First-principles data

(100) Mg7Pd2Ga2 surface [No. 12] by DFT-r2SCAN -> E_surf 0.83 J/m2
In5P3S3 [Pmm2], neutral S vacancy by r2SCAN+rVV10 -> change in total cell magnetization due to one vacancy 0.00 μB
(001) NbGeSb surface [No. 129] by DFT-r2SCAN -> F adsorption energy (r2SCAN) -0.207 eV
Ba3Sc4O9 [R-3m], wavelength: 589 by HSE06 with independent particles, at long wavelengths -> static refractive index (HSE06, independent-particle approximation) 1.97, long-wavelength birefringence in the independent-particle approximation with HSE06 bands 0.050
Na12Co4TaO4(CO3)4(PO4)3 [No. 1] by r2SCAN+U -> bulk modulus K 67 GPa
Hg4CdTeS4 [I-4m2] by r2SCAN+rVV10 -> heat of formation -0.29 eV per atom
CsAgO [No. 139] by DFT-HSE06 -> magnetization M 0.00 μB/atom
Zr3PbC2 [No. 194] by DFT-r2SCAN -> magnetization M 0.00 μB/atom